Computed values

With MACE-MPA-0 (machine-learned potential), we obtain for anatase hafnium oxide an energy relative to the Pca21 phase of -19.95 meV per atom.

With DFT (PBE), we obtain for t-zirconia (remark: doubtful: it includes the strain energy of another functional's geometry) an energy relative to the Pca21 phase of 14.58 meV per atom.